Computed values

crystal, functional, "Ni–C bond distance (reacting bond, first reactant) [angstrom]", Mayer bond order (MBO) of the reactive Ni–C bond in the first reactant, Hirshfeld charge q_Ni in reactant 1 [e], reacting H-O bond distance in reactant 2 [angstrom], "H-O Mayer BO (reacting bond, reactant 2)"
gas-phase proton-transfer reaction Ni(CH2CHCH2)2 + CH3CH2OH → Ni(CH2CHCH2)(CH3CH2O) + CH3CHCH2, ωB97X-D3(BJ), 1.97, 1.75, 0.10, 0.96, 0.98